Simulation summary

- Ga2Zn6Mg (Immm): r²SCAN average DOS within approximately ±0.4 eV of the Fermi level 0.317 states/eV per atom
- Ni2Ge (P-62m), neutral Ge-on-Ni antisite (13-fold site), 27-atom cell: DFT-LDA average DOS within approximately ±0.4 eV of the Fermi level 0.324 states/eV per atom
- AlIn5N4As2 (P3m1), V_As^{0} (next to 4 In), 36 atoms per supercell: r²SCAN average DOS within approximately ±0.4 eV of the Fermi level 0.130 states/eV per atom
- RuV12Ge3 (Pmmm), neutral vanadium-on-germanium antisite defect (site 1 of 2), 32 atoms per supercell: HSE12 average DOS within approximately ±0.4 eV of the Fermi level 0.560 states/eV per atom